DFT results

Crystal  Symmetry  Case  Functional  Result
Rb₂NaP  P6₃/mmc  -  PET-OMAD-S (machine-learned potential)  heat of formation -0.23 eV atom⁻¹
ZrCrGe  I4/mmm  -  DFT (PBEsol)  volume 15.9 Å³/atom
Al₂In₂N₂PAs  Pmm2  (100) in-plane biaxial strain of -1%  hybrid DFT (HSE06)  volume 17.5 Å³/atom
SrLi₂GeS₂Se₂  C2  -  hybrid DFT (HSE06)  volume 22.6 Å³/atom